Simulation summary

When a nanosheet of MoSe₂ is calculated with RPBE, the mean in-plane Young's modulus of the sheet is 93.28 N/m.

We ran LDA on InGa3Al4N8 (Pm) (remark: doubtful: it includes the strain energy of another functional's geometry) and found that its energy of formation is -1.10 eV/atom.